Ir3Rh3TiAl (Fmmm)
functional: PET-OMAD-S (machine-learned potential)
ΔE_f: -0.56 eV atom⁻¹

Mg2CdZnO4 (I-42m)
functional: DFT (PBEsol)
ΔE_f: -1.93 eV atom⁻¹

Cs3KAg2As2 (Pm)
functional: DFT (r2SCAN)
ΔE_f: -0.48 eV atom⁻¹

Na2Li2ZrS4 (C2/m)
functional: DFT (PBEsol)
ΔE_f: -1.40 eV atom⁻¹

Al3B5N5P3 (Cm), isolated sheet, layer number N = 1
functional: r2SCAN+D3(BJ)
ΔE_f: -0.64 eV atom⁻¹

L12 Fe3Ge
functional: DFT (r2SCAN)
ΔE_f: -0.08 eV atom⁻¹

Y4Rh2Au (R-3m)
functional: DFT (PBEsol)
ΔE_f: -0.69 eV atom⁻¹

Sr3CoRh2Ir3Ge6 (F222)
functional: MACE-MPA-0 (machine-learned potential)
ΔE_f: -0.67 eV atom⁻¹

Ga4BAs4Sb (R3m)
functional: PET-OMat-S (machine-learned potential)
ΔE_f: -0.06 eV atom⁻¹

NaSrRhF6 (P312)
functional: DFT (PBEsol)
ΔE_f: -2.63 eV atom⁻¹

PdAg4Zn5 (P4/mmm)
functional: hybrid DFT (HSE06)
remark: doubtful: it includes the strain energy of another functional's geometry
ΔE_f: -0.19 eV atom⁻¹

NbW2S5Te (Cm)
functional: HSE06+D3(BJ)
ΔE_f: -0.94 eV atom⁻¹